Calculated properties

Crystal, Space group, System, Functional, Remark, Formation energy [eV]
Y8As3Te4Se, "R-3m, rhombohedral", "neutral Y(i), vs. pure elements, 32 atoms/cell", MACE-MPA-0 (machine-learned potential), -, 4.45
iron(III) arsenate, "C2, monoclinic", "neutral As(Fe), vs. pure elements, 24 atoms/cell", HSE06 hybrid DFT, doubtful: it includes the strain energy of another functional's geometry, 2.76
ordered ZnS0.75Se0.25, "Cm, monoclinic", "neutral V(Se) (site 1 of 2), vs. pure elements, 32 atoms/cell", PET-OMAD-S+D3(BJ) (machine-learned potential), -, 3.17
ordered Hf0.75Zr0.25O2, "P-42m, tetragonal", "neutral Hf(i), vs. pure elements, 24 atoms/cell", DFT (PBEsol), -, 4.16